Calculations on Pt$_2$AgIn$_4$ [R-3m, no. 166] with DFT (r2SCAN) yield a perceptual lightness L* of 83, a CIELAB a* (+ red, − green) of -2, a color parameter b* of 11 and a CIELAB chroma C* of 12. With DFT (r2SCAN), we obtain for In$_3$GaN$_4$ [Cm, no. 8] a rate of change of the band gap with pressure of 23.1 meV/GPa, a theoretical volume deformation potential of the band gap a$_V$ of -3.46 eV, a theoretical slope of the minimum direct gap vs. ln(V/V$_0$) of -3.46 eV and an inverse volume compressibility of 150 GPa.